DFT results

Calculations on the reaction B-O + HF → B-F + H-O of one molecule with one B-O bond in amorphous Si28B6P4O75 (BPSG, 3 B : 2 P : 14 Si) (typical-bond average, N = 3) with rev-vdW-DF2 on r2SCAN+rVV10 geometries (remark: barely checked against measurements; the glass is a bond-switching model; probably about 0.2 eV too low, to judge by coupled cluster on molecules; at some sites the attacked bond doesn't fully break) yield a transition-state energy (relative to the free gas and the empty glass) of 0.84 eV and an activation barrier (from the molecule's lowest state beside the bond) of 1.29 eV.
Calculations on the reaction Si-O + NH3 → Si-NH2 + H-O of one molecule with one Si-O bond in non-crystalline SiOCN with 11 atom % H (represented by Si40O40N18C10H14) (single typical site: bond length 1.62 Å, Si under attack with 3 O and 1 N neighbors, departing O with 2 Si neighbors and a bond angle of 120°) with r2SCAN+rVV10 (remark: barely checked against measurements; the glass is a bond-switching model; probably about 0.2 eV too low, to judge by coupled cluster on molecules; the attacked bond doesn't fully break) yield a transition-state energy (relative to the free gas and the empty glass) of 2.48 eV and an activation barrier (from the molecule's lowest state beside the bond) of 3.09 eV.